First-principles data

We ran LDA on orthorhombic HfPtSi2 (Pmn21) and found that its DOS near E_F (about ±0.2 eV) is 0.280 states/eV per atom.
We ran r2SCAN on Si substituting for O in rhombohedral potassium niobate (R3m) (1/21 substitution) and found that its cell parameter a is 5.840 Å, its c-axis lattice parameter is 7.120 Å, its mean distance between the dopant and its 2 nearest neighbours is 2.495 Å and its ΔV_atom/V_atom is 5.814 %.
We ran PBEsol on Te substituting for S in hexagonal ScInS2 (P63/mmc) (1/16 substitution) and found that its substitutional energy is 1.2 eV.
When rhombohedral Sc4Pt3Ag (R-3m) is calculated with HSEsol, the DOS near E_F (about ±0.4 eV) is 0.481 states/eV per atom.
When the (100) facet of orthorhombic MgGaNO (Pca21) (5.6 Å thick film) is calculated with PBEsol, the E_vac − E_CBM is 3.4 eV.
Experiment gives undoped TaNO (P21/c) a band gap of 2.5 eV (approximate value). We ran HSE06 on Cr substituting for Ta in baddeleyite-type TaNO (1/8 substitution) and found that its calculated largest spacing between adjacent energy levels near the Fermi level is 1.300 eV, its calculated occupied-unoccupied gap is 1.300 eV, its total spin moment m_s of the cell is 1 μ_B and its highest spin magnetic moment among all atomic sites is 1.420 μ_B.
We ran PBEsol on hexagonal ZrNi2Sn (P63/mmc) and found that its lowest Γ-point phonon frequency excluding acoustic modes (imaginary reported as negative) is 95.17 cm-1.
We ran HSE06 on the (010) facet of orthorhombic In3GaP3Sb (Amm2) (8.4 Å thick film) and found that its E_vac − E_CBM is 4.0 eV.
When Cl substituting for Se in orthorhombic VSnS3Se (Ima2) (doped with 16.7% chlorine) is calculated with HISS, the total spin moment m_s of the cell is 7.004 μ_B and the highest spin magnetic moment among all atomic sites is 1.811 μ_B.
We ran r2SCAN on the (100) surface of Fr2WOCl5 (I4mm) (3.6 Å film) and found that its nearest-neighbor distance averaged over all atoms is 2.509 Å, its height difference between the highest and lowest nuclei in the film is 3.385 Å and its minimum atomic pair distance r_min is 1.702 Å.
When neutral antisite Se on the W sublattice (site 2 of 3) in monoclinic TaW3S2Se6 (Pm) (relative to the pure elements, supercell of 24 atoms) is calculated with PET-OMat-S (machine-learned potential) (remark: doubtful: it includes the strain energy of another functional's geometry), the formation enthalpy is 3.8 eV.
When PdPt7Sn (Imm2) is calculated with optPBE-vdW, the formation energy from the elements is -0.2 eV per atom.
When the (11-20) facet of trigonal Nb4V2Mo3 (P-3m1) (4.5 Å thick film) is calculated with vdW-DF-cx (remark: doubtful: it includes the strain energy of another functional's geometry), the surface formation energy is 3.0 J m⁻².
We ran mBEEF on In substituting for Sn in triclinic SnSiTe3 (P-1) (1/6 substitution) (remark: doubtful: it includes the strain energy of another functional's geometry) and found that its substitutional energy is 0.1 eV.
We ran r2SCAN on the (100) facet of tetragonal SmRu2Si2 (I4/mmm) (4.2 Å thick film) and found that its surface formation energy is 2.1 J m⁻².
When rhombohedral KNa2Au3P2 (R-3m) is calculated with r2SCAN, the mean atomic volume is 23 Å3/atom.
We ran MS-PBEl on MgPd5Al4 (P4/mmm) and found that its DOS near E_F (about ±0.2 eV) is 0.348 states/eV per atom.
When monoclinic Sr2CaIn2As4 (C2/m) is calculated with HISS, the CBM effective mass is 0.27 m₀.
We ran PBEsol on In substituting for Al in Nb2Cr3Al (R-3m) (1 in 4) and found that its substitutional energy is 1.8 eV.
We ran r2SCAN on neutral antisite Sn on the La sublattice (site 1 of 2) in tetragonal La8Sn5Te (I-4) (supercell size: 28 atoms) and found that its mean radial shift ⟨Δr⟩ of the defect's first neighbours (negative if inward) is -0.024 Å and its largest displacement of a host atom is 0.465 Å.
When monoclinic Y4SnSbSe2 (P2/m) is calculated with PET-OMat-S (machine-learned potential), the isotropic shear modulus μ (Hill approximation) is 33.65 GPa, the E_VRH is 85.19 GPa, the Poisson's ratio (Hill) is 0.266, the longitudinal sound velocity v_l (polycrystalline) is 4.280 km s⁻¹, the polycrystalline transverse sound velocity is 2.418 km s⁻¹ and the elastic-constant Debye temperature T_D is 266.2 K.
We ran PBEsol on neutral antisite Ga on the P sublattice (next to 4 Ga) in orthorhombic InGa4P4Sb (Imm2) (relative to the pure elements, supercell of 30 atoms) and found that its formation enthalpy is 2.0 eV.
We ran MACE-MPA-0 (machine-learned potential) on tetragonal Ac4Cu4O4Se3S (I4mm) and found that its B_0 is 65 GPa.
We ran HISS on a (010)-oriented slab of CuInS2 (copper indium sulfide) (thickness ≈ 8 Å, indices referred to the ordered cell, Se substituted for the outermost S) and found that its E_vac − E_CBM is 4.0 eV.